DFT results

crystal & symmetry & case & method & result \\
\hline
NiPd$_{2}$RuSi$_{4}$ & Pm & - & PBEsol & ΔE$_{f}$ -0.62 eV/atom \\
PN$_{2}$F$_{5}$ & P1 & - & r²SCAN+D4 & V/N 15.0 Å3/atom \\
Zr$_{3}$Se$_{2}$Te$_{4}$ & P-3m1 & -1.5% (0001) biaxial strain & r²SCAN+D3(BJ) & V/N 28.3 Å3/atom \\
Sn$_{3}$Zn$_{3}$TaZr$_{2}$Mg$_{3}$ & P-1 & P-1 ordering, 44% unlike pairs & r²SCAN & V/N 19.0 Å3/atom \\